Computed values

Compound; Symmetry; System; Theory; Crystal density [g/cm^3]
Pb11Bi; Pmm2; +0.8% uniaxial strain along [001]; PBEsol; 11.52